1. hydroxylated α-cristobalite SiO2(101) (single silanols, 4.9 OH/nm²), Zr atom (in Cl3Zr; bonded to 3 Cl, and to 2 O of the surface) of the adsorbed product of the step O-SiMe3* + ZrCl4 → O-ZrCl3* + SiMe3Cl (earlier: SiMe3(NMe2) binds at O-H and loses NMe2 as HNMe2), coverage = 0.61/nm2: r2SCAN+rVV10 (remark: the product may have lower forms) shortest bond length Zr-Cl 2.35 Å, longest bond length Zr-Cl 2.41 Å, shortest bond length Zr-O (to the surface) 1.93 Å, longest bond length Zr-O (to the surface) 2.38 Å, height above the adsorbate-free surface's top heavy atom 1.2 Å
2. pristine (010) facet of Pnma NiSi (smallest lattice constant b), Zr atom (bonded to 4 Cl, and to 2 Si and 3 Ni of the surface) of intact adsorbed ZrCl4, coverage = 0.89/nm2: r2SCAN+rVV10 (remark: the thin slab distorts; the surface is metastable, as it has a lower form; a bond of the surface opens) shortest bond length Zr-Cl 2.40 Å, longest bond length Zr-Cl 2.68 Å, shortest bond length Zr-Si (to the surface) 2.80 Å, longest bond length Zr-Si (to the surface) 3.04 Å, shortest bond length Zr-Ni (to the surface) 2.87 Å, longest bond length Zr-Ni (to the surface) 3.01 Å